DFT results

r2SCAN predicts that In3Zn2Ga10P15 (space group P1) (far pair) (remark: doubtful) has an interaction energy of the pair (negative for attraction) of 0.026 eV.